DFT results

VMnGe (space group P6̄2m) was studied in DFT (r2SCAN), where its bulk modulus equals 105 GPa.
trigonal Li₂ZrF₆ was studied in DFT (r2SCAN), where its bulk modulus equals 66 GPa.
HfNb2Ge2 (space group P4/mbm) was studied in DFT (r2SCAN), where its bulk modulus equals 174 GPa.
CaRhIn (space group Pnma) was studied in DFT (r2SCAN), where its bulk modulus equals 77 GPa.